crystal	symmetry	system	functional	remark	surface energy [J/m²]
RhPt₅	Cmmm, No. 65	(100) slab, 7.8 Å thin film	DFT-HSE06	doubtful: it includes the strain energy of another functional's geometry	2.0
RuGa₂	Fddd, No. 70	(001) slab, 10.8 Å thin film	DFT (LDA)	doubtful: it includes the strain energy of another functional's geometry	2.1
RuIn3	P42/mnm	(100) surface, 7.0 Å film	MACE-MPA-0+D3(BJ) (machine-learned potential)	-	1.5
SrAu₂AgZn₂	P-3m1, No. 164	(10-10) slab, 15.4 Å thin film	DFT-HSE06	doubtful: it includes the strain energy of another functional's geometry	0.9
CaPd4Bi2	P42/mnm	(100) surface, 12.0 Å film	MACE-MPA-0 (machine-learned potential)	-	0.6
In₂GaP₂Sb	Cm, No. 8	(010) slab, 6.3 Å thin film	DFT-PBEsol	-	0.6
SrPd2Al	P63/mmc	(10-10) surface, 3.8 Å film	PET-OMAD-S (machine-learned potential)	-	1.3
InSn₂Sb	I-42d, No. 122	(110) slab, 7.0 Å thin film	mBEEF	doubtful: it includes the strain energy of another functional's geometry	0.5
Mo2CoB2	Immm	(100) surface, 9.4 Å film	DFT-PBEsol	-	4.2
Mn2Au3Al	P4mm	(110) surface, 9.5 Å film	DFT-PBEsol	-	1.0
VP	I4₁md, No. 109	(110) slab, 13.3 Å thin film	CHGNet 0.3.0 (machine-learned potential)	-	1.1
Co₃Ni₂	R-3m, No. 166	(11-20) slab, 3.7 Å thin film	PBEsol+SOC	-	2.8
CaNiGa₂	Cmcm, No. 63	(110) slab, 11.2 Å thin film	DFT-r2SCAN	-	1.3
D019 WIr₃	-	(10-10) slab, 4.8 Å thin film	DFT-r2SCAN	-	3.1
CoNiGe₂	Pmn2₁, No. 31	(010) slab, 15.9 Å thin film	DFT-PBEsol	-	2.5
ordered In₀.₅Al₀.₅P₀.₅Sb₀.₅	P2₁/m, No. 11	(010) slab, 9.9 Å thin film	DFT-PBEsol	-	0.5
YNiZnSi₂	I-4m2, No. 119	(100) slab, 7.8 Å thin film	DFT-r2SCAN	-	1.7
CaTiF6	Fm-3m	(001) surface, 16.5 Å film	SOGGA	doubtful: it includes the strain energy of another functional's geometry	0.3
Ta₂W₃Si₁₀	C2/m, No. 12	(001) slab, 10.2 Å thin film	DFT-PBEsol	-	2.4
Fe₃Co	P4/nmm, No. 129	(100) slab, 7.0 Å thin film	DFT-PBEsol	-	3.0
TaMo	Pmmm	(110) surface, 11.7 Å film	BEEF-vdW	doubtful: it includes the strain energy of another functional's geometry	3.0
Mg2LaY2	Cmcm	(001) surface, 8.2 Å film	DFT-PBEsol	-	1.0
Ni₅Cu	P-6m2, No. 187	(11-20) slab, 7.4 Å thin film	DFT-HSE06	doubtful: it includes the strain energy of another functional's geometry	1.7
MoRu₄Co	P-6m2, No. 187	(11-20) slab, 5.4 Å thin film	DFT-r2SCAN	-	3.0
OsGa₂	Fddd, No. 70	(001) slab, 4.3 Å thin film	DFT-HSE06	doubtful: it includes the strain energy of another functional's geometry	2.0
Ta₃Ru₂Al	P4/mmm, No. 123	(110) slab, 6.3 Å thin film	DFT-PBEsol	-	2.4
Sc₃NiZn₂	Cmmm, No. 65	(010) slab, 6.9 Å thin film	DFT-r2SCAN	-	1.5
Hf₂NiC	Cmcm, No. 63	(001) slab, 8.4 Å thin film	DFT-HSE06	doubtful: it includes the strain energy of another functional's geometry	2.6
NaCaP	F-43m, No. 216	(110) slab, 19.0 Å thin film	DFT-HSE06	-	0.6
ScAl₂Si₂	P-3m1, No. 164	(10-11) slab, 9.3 Å thin film	DFT-HSE06	doubtful: it includes the strain energy of another functional's geometry	0.9
VHfTaC₃	I4mm, No. 107	(110) slab, 8.8 Å thin film	r2SCAN+D3(BJ)	-	1.8
Y₆C₂NTe₃	C2/m, No. 12	(010) slab, 16.9 Å thin film	DFT-r2SCAN	-	1.2